Simulation summary

zinc-blende SiGe in F-43m, interstitial O, an ordered alloy, charge 0, atom: Ge with 1 O at 1.80 Å and 3 Si at 2.37 Å, 1.8 Å from the defect by HSE06 ΔSCF on r²SCAN geometries (remark: such values missed their lab check; one k-point can split like atoms by about 0.3 eV; it made Ge-O's shifts about four times too small) => Ge 2p core-electron binding energy shift (ΔCEBE) relative to the pristine lattice 0.37 eV
HfO2/SiO2 on Si0.75Ge0.25(001) strained to Si, Ge atom (bonded to 4 Si at 2.38 to 2.39 Å; 7.3 Å into the Si0.75Ge0.25 from the Si0.75Ge0.25/SiO2 interface at the channel's lower face) in a stack by r²SCAN ΔSCF on HSE06 geometries (remark: atoms' shifts narrowly missed their lab check; one small model of the interface; the alloy is an ordered stand-in) => Ge 2p core-level shift with respect to the mean binding energy in the Si0.75Ge0.25 interior -0.01 eV